According to HSE06, Cu on the Mg site (CuMg) (site 2 of 3) in Mg₅ZnO₆ (C2/m, monoclinic) (10% Cu) has a theoretical energy separation between the highest filled and lowest empty states of 2.958 eV, a net magnetic moment of the simulation cell (spin only) of 1 μ_B and a largest on-site spin moment of 0.727 μ_B.
According to PBEsol, Mg on the In site (MgIn) (site 2 of 2) in ordered In₀.₄Ga₀.₆Sb (Cm, monoclinic) (1 in 6) has a theoretical energy separation between the highest filled and lowest empty states of 0.000 eV.